Simulation summary

r2SCAN+D3(BJ) run on AlB3N4 (space group No. 44) finished: distance from aluminum to the furthest atom in its first coordination sphere = 1.687 angstrom
GGA-PBE run on ordered In0.75Al0.25P (space group No. 38) finished: distance from aluminum to the furthest atom in its first coordination sphere = 2.456 angstrom
GGA-PBE run on SnAl2 (space group Immm), -1.6% biaxial strain in the (010) plane finished: distance from aluminum to the furthest atom in its first coordination sphere = 3.170 angstrom, strain component in the direction normal to (010) = 1.203 %
GGA-PBE run on InAl2P3 (space group No. 25), -1.2% biaxial strain parallel to (010) finished: distance from aluminum to the furthest atom in its first coordination sphere = 2.406 angstrom, strain component in the direction normal to (010) = 0.785 %
GGA-PBE run on ordered In0.4Al0.6As (space group No. 5), -2% biaxial strain parallel to (001) finished: distance from aluminum to the furthest atom in its first coordination sphere = 2.480 angstrom, strain component in the direction normal to (001) = 1.616 %
GGA-PBE run on Ga4AlAs3Sb2 (space group No. 8), +0.8% biaxial strain parallel to (001) finished: distance from aluminum to the furthest atom in its first coordination sphere = 2.687 angstrom, strain component in the direction normal to (001) = -0.541 %
r²SCAN run on Zn2Al5 (space group No. 12), +3% biaxial strain parallel to (001) finished: distance from aluminum to the furthest atom in its first coordination sphere = 2.929 angstrom, strain component in the direction normal to (001) = -1.921 %
GGA-PBEsol run on Ga2AlSb3 (space group No. 44) finished: distance from aluminum to the furthest atom in its first coordination sphere = 2.671 angstrom
GGA-PBEsol run on Ti3Al5 (space group No. 47), uniaxial strain ε = +1% along [100] finished: distance from aluminum to the furthest atom in its first coordination sphere = 2.916 angstrom, average Poisson strain = -0.275 %
r²SCAN run on MgZnAl4O8 (space group No. 8), +1.5% biaxial strain parallel to (001) finished: distance from aluminum to the furthest atom in its first coordination sphere = 2.035 angstrom, strain component in the direction normal to (001) = -1.477 %
r²SCAN run on YScAlN3 (space group No. 38), 12 GPa finished: distance from aluminum to the furthest atom in its first coordination sphere = 2.244 angstrom, volumetric strain = -6.372 %
r2SCAN+D3(BJ) run on AlB6N7 (space group No. 42) finished: distance from aluminum to the furthest atom in its first coordination sphere = 1.742 angstrom
r²SCAN run on sillimanite (Al2SiO5) finished: distance from aluminum to the furthest atom in its first coordination sphere = 1.950 angstrom
r²SCAN run on YSc2AlN4 (space group No. 8), +1.5% biaxial strain parallel to (100) finished: distance from aluminum to the furthest atom in its first coordination sphere = 2.185 angstrom, strain component in the direction normal to (100) = -0.577 %
GGA-PBEsol run on ordered In0.25Al0.75As (space group No. 38), -1.5% biaxial strain parallel to (010) finished: distance from aluminum to the furthest atom in its first coordination sphere = 2.490 angstrom, strain component in the direction normal to (010) = 1.064 %
GGA-PBE run on Sc2Mo4Al3C3 (space group No. 63) finished: distance from aluminum to the furthest atom in its first coordination sphere = 2.811 angstrom
r²SCAN run on Ti2TaNbAl12 (space group Pmmm), -2% uniaxial strain along [100] finished: distance from aluminum to the furthest atom in its first coordination sphere = 2.897 angstrom, average Poisson strain = 0.534 %
r²SCAN run on PtNi2Al3 (space group Fmm2), +2.4% uniaxial strain along [100] finished: distance from aluminum to the furthest atom in its first coordination sphere = 2.468 angstrom, average Poisson strain = -0.598 %
GGA-PBEsol run on YInAl2N4 (space group Pmmm), at 5 GPa finished: distance from aluminum to the furthest atom in its first coordination sphere = 2.245 angstrom, volumetric strain = -2.357 %
GGA-PBEsol run on PtNi3Al4 (space group No. 6), uniaxial strain ε = +1% along [010] finished: distance from aluminum to the furthest atom in its first coordination sphere = 2.942 angstrom, average Poisson strain = -0.282 %
GGA-PBEsol run on In3Ga2AlSb6 (space group No. 8), -1.5% biaxial strain parallel to (001) finished: distance from aluminum to the furthest atom in its first coordination sphere = 2.723 angstrom, strain component in the direction normal to (001) = 0.894 %
GGA-PBEsol run on CuAlO2 (space group No. 33) finished: distance from aluminum to the furthest atom in its first coordination sphere = 1.790 angstrom
r²SCAN run on Ba3Al2Sn2 (space group No. 71), +0.8% biaxial strain parallel to (001) finished: distance from aluminum to the furthest atom in its first coordination sphere = 2.779 angstrom, strain component in the direction normal to (001) = -0.458 %
r²SCAN run on LaScAl2O6 (space group Imm2), +0.5% uniaxial strain along [001] finished: distance from aluminum to the furthest atom in its first coordination sphere = 1.965 angstrom, average Poisson strain = -0.126 %
LDA run on Ta4NiAl11 (space group C222), +1% biaxial strain in the (001) plane finished: distance from aluminum to the furthest atom in its first coordination sphere = 2.914 angstrom, strain component in the direction normal to (001) = -0.300 %
GGA-PBEsol run on ordered In0.8Al0.2N (space group No. 12), -1% biaxial strain parallel to (001) finished: distance from aluminum to the furthest atom in its first coordination sphere = 2.159 angstrom, strain component in the direction normal to (001) = 0.789 %
GGA-PBEsol run on TiTaAl2 (space group No. 47), 6 GPa finished: distance from aluminum to the furthest atom in its first coordination sphere = 2.813 angstrom, volumetric strain = -3.778 %
GGA-PBEsol run on GaAl3P3As (space group No. 8), +1% biaxial strain parallel to (001) finished: distance from aluminum to the furthest atom in its first coordination sphere = 2.463 angstrom, strain component in the direction normal to (001) = -0.814 %
GGA-PBEsol run on AlNbO4 (space group No. 30), -1.5% biaxial strain parallel to (100) finished: distance from aluminum to the furthest atom in its first coordination sphere = 1.980 angstrom, strain component in the direction normal to (100) = 1.007 %
GGA-PBEsol run on AlGaB2N4 (space group No. 38), uniaxial strain ε = +2% along [001] finished: distance from aluminum to the furthest atom in its first coordination sphere = 1.863 angstrom, average Poisson strain = -0.552 %
GGA-PBE run on NaLiAl2O4 (space group No. 7), +2% biaxial strain parallel to (100) finished: distance from aluminum to the furthest atom in its first coordination sphere = 1.819 angstrom, strain component in the direction normal to (100) = -0.984 %
GGA-PBEsol run on HfZr2Ni3Al3 (space group No. 38), +1.5% biaxial strain parallel to (001) finished: distance from aluminum to the furthest atom in its first coordination sphere = 3.020 angstrom, strain component in the direction normal to (001) = -1.329 %